Computed values

Calculations on the etch step (*O)2SiF2 + H2O(g) + H2O(g) → (*O)SiF2(OH) + *OH + H2O(g) (H2O breaking the Si-O back bond, with a second H2O as the proton's relay) on low-quartz SiO₂ (0001) surface covered with geminal silanols at 9.7 OH groups per nm² (simulation cell of 1.44 nm²) with r2SCAN+rVV10 yield a Si-O distance at the transition state (a bond that the reaction forms) of 1.79 Å, a O-H distance at the transition state (a bond that the reaction forms, shorter of two) of 0.98 Å, a O-H distance at the transition state (a bond that the reaction forms, longer of two) of 1.21 Å, a O-H distance at the transition state (a bond that the reaction breaks, shorter of two) of 1.22 Å, a O-H distance at the transition state (a bond that the reaction breaks, longer of two) of 1.95 Å and a silicon–oxygen separation in the transition state for the bond that breaks of 1.75 Å.
Calculations on the third transition state in the aqueous oxidation of the Ge-Si bond of Ge(SiH3)(OH)2-SiH3 (a cluster model of SiGe) by H2O2 with H3O⁺ (3 further explicit waters, etchant at 1 mol/L, its parts already together, multistep oxidation; at this point: Ge-O forms, O-O breaks and 2 H transfers) with B3LYP-D4/C-PCM yield an internuclear distance of the scissile Ge–Si bond to the leaving group of 3.169 Å, an imaginary frequency (absolute value) of 452 cm⁻¹, a bond-forming Ge–O distance of 2.193 Å and a ∠(incoming group···central atom–leaving group) of 31 degrees.